Simulation summary

An O atom (neighbours Ga at 1.93 Å (which has 4 O), Zn at 1.99 Å (4 O), Ga at 2.06 Å (3 O), Ga at 2.19 Å (5 O); 3.43 Å from the defect) at an O vacancy holding one H (charge 0; as H on metal; the missing O was bonded to 2 Ga and 1 Zn; nearest metals Ga at 1.8 Å, Ga at 1.8 Å, Ga at 3.5 Å, Zn at 3.6 Å and Zn at 3.6 Å) in amorphous Ga-Zn mixed oxide with a molar Ga-to-Zn ratio of 1:1 was studied in DFT (r2SCAN) (remark: not checked against measurements; a learned potential made the glass; this form is never the stable one in HSE06), where its Fermi contact coupling A_iso of ¹⁷O equals -112 MHz, its smallest-magnitude principal value of the ¹⁷O hyperfine tensor equals -97.0 MHz, its intermediate-magnitude principal component of the oxygen-17 hyperfine interaction equals -98.0 MHz and its principal ¹⁷O hyperfine coupling constant of largest magnitude equals -141 MHz.
A Ga atom (bonded to 4 O at 1.85 to 1.91 Å) in amorphous In-Ga mixed oxide with a molar In-to-Ga ratio of 1:5 (defect-free, quenched sample 8) was studied in LAK on r2SCAN geometries (remark: such values missed their lab check; a learned potential made the glass), where its ⁷¹Ga C_Q equals 20.4 MHz.
C_{i} diffusion in 3C-gallium monophosphide (path: the lowest for long-range travel, charge +2) was studied in DFT (PBEsol) (remark: not checked against measurements), where its minimum eigenvalue of ΔP_ij = P_ij(saddle) − ⟨P_ij(ground state)⟩, averaged over orientations, P being the elastic dipole tensor (positive for expansion) equals -4.1 eV, its intermediate principal component of the activation elastic dipole, saddle point minus orientation-averaged ground state (positive if it expands the crystal) equals 2.3 eV and its largest principal value of the saddle-point elastic dipole tensor relative to the orientationally averaged ground-state dipole tensor (positive for lattice expansion) equals 8.5 eV.
gaseous Y(EtCp)3 (name: tris(ethylcyclopentadienyl)yttrium) was studied in binary-encounter-Bethe (BEB) theory on G0W0 levels//ωB97X-D3(BJ) (remark: not checked against measurements), where its electron-impact ionisation rate coefficient for Maxwellian electrons at kT = 2 eV equals 3.1e-15 m³/s, its electron-impact ionisation rate coefficient for Maxwellian electrons at kT = 3 eV equals 1.9e-14 m³/s, its electron-impact ionisation rate coefficient for Maxwellian electrons at kT = 5 eV equals 9.9e-14 m³/s and its electron-impact ionisation rate coefficient for Maxwellian electrons at kT = 10 eV equals 4.5e-13 m³/s.